At the r²SCAN+rVV10 level, CsRbWS4 in #11 shows a mean Bader charge (Cs) of 0.84 e, a mean Bader charge (Rb) of 0.83 e, a mean Bader charge (W) of 1.82 e and a mean Bader charge (S) of -0.87 e.
According to DFT-r2SCAN, Ca2La2Ir in #123 has a mean Bader charge (Ca) of 0.69 e, a mean Bader charge (La) of 0.64 e and a mean Bader charge (Ir) of -2.66 e.
At the r²SCAN+rVV10 level, chlorothiazide (C7H6O4N3S2Cl) in #1 shows a mean Bader charge (C) of 0.23 e, a mean Bader charge (H) of 0.32 e, a mean Bader charge (O) of -1.39 e, a mean Bader charge (N) of -1.44 e, a mean Bader charge (S) of 3.23 e and a mean Bader charge (Cl) of -0.18 e.
At the DFT-r2SCAN level, La2Sc2Pt2O in #139 shows a mean Bader charge (La) of 1.38 e, a mean Bader charge (Sc) of 1.64 e, a mean Bader charge (Pt) of -2.28 e and a mean Bader charge (O) of -1.48 e.
According to r²SCAN+rVV10, Tl3AcNp2Te6 in #12 has a mean Bader charge (Tl) of 0.49 e, a mean Bader charge (Ac) of 1.88 e, a mean Bader charge (Np) of 1.65 e and a mean Bader charge (Te) of -1.11 e.
At the DFT-r2SCAN level, Mg3RhGa3 in C2/m shows a mean Bader charge (Mg) of 1.54 e, a mean Bader charge (Rh) of -1.82 e and a mean Bader charge (Ga) of -0.94 e.
At the r²SCAN+rVV10 level, Pb2HgO2Cl2 in #12 shows a mean Bader charge (Pb) of 1.37 e, a mean Bader charge (Hg) of 0.94 e, a mean Bader charge (O) of -1.13 e and a mean Bader charge (Cl) of -0.72 e.
At the DFT-r2SCAN level, YScCTe in #164 shows a mean Bader charge (Y) of 1.79 e, a mean Bader charge (Sc) of 1.72 e, a mean Bader charge (C) of -2.25 e and a mean Bader charge (Te) of -1.25 e.
According to DFT-r2SCAN, RhSb in P63/mmc has a mean Bader charge (Rh) of -0.50 e and a mean Bader charge (Sb) of 0.50 e.
At the r²SCAN+rVV10 level, C14H28Li4O20 in #2 shows a mean Bader charge (Li) of 0.90 e, a mean Bader charge (H) of 0.56 e, a mean Bader charge (C) of 0.48 e and a mean Bader charge (O) of -1.30 e.
According to DFT-r2SCAN, Pt3GeSi2 in P21/m has a mean Bader charge (Pt) of -1.03 e, a mean Bader charge (Ge) of 0.57 e and a mean Bader charge (Si) of 1.25 e.
According to DFT-r2SCAN, La2Ni6AlSi in #12 has a mean Bader charge (La) of 1.51 e, a mean Bader charge (Ni) of -0.75 e, a mean Bader charge (Al) of 1.49 e and a mean Bader charge (Si) of 0.00 e.
At the DFT-r2SCAN level, Sr7Hf(BO3)6 in R-3 shows a mean Bader charge (Sr) of 1.66 e, a mean Bader charge (Hf) of 2.74 e, a mean Bader charge (B) of 2.40 e and a mean Bader charge (O) of -1.60 e.
According to DFT-r2SCAN, Ba2Ag2Au in #38 has a mean Bader charge (Ba) of 1.23 e, a mean Bader charge (Ag) of -0.71 e and a mean Bader charge (Au) of -1.03 e.
At the r²SCAN+rVV10 level, Sr3Ge2As4 in P21/c shows a mean Bader charge (Sr) of 1.44 e, a mean Bader charge (Ge) of 0.36 e and a mean Bader charge (As) of -1.26 e.
At the DFT-r2SCAN level, Sr2ScIr4Ge3 in #115 shows a mean Bader charge (Sr) of 1.39 e, a mean Bader charge (Sc) of 1.54 e, a mean Bader charge (Ir) of -1.19 e and a mean Bader charge (Ge) of 0.14 e.